Computed values

LiNbO3-type magnesium titanate (11-20), film 7.6 angstroms in thickness by DFT (LDA) (remark: doubtful: it includes the strain energy of another functional's geometry) → surface energy 1.64 J/m²
HgSnS [P3m1] by DFT-r2SCAN → computed smallest direct gap 1.091 eV
Zr₃Au₃Cu₂ [P-62m], Sc_Zr, 1/9 substitution by DFT-PBEsol → density of states within about 0.4 eV of the Fermi level 0.866 states/eV per atom
CaAl2O4 [P21/m], Pt substituting for Al (site 2 of 2), 25% Pt by DFT-PBEsol → computed widest gap near the Fermi level 0.687 eV, computed gap between filled and empty levels 0.000 eV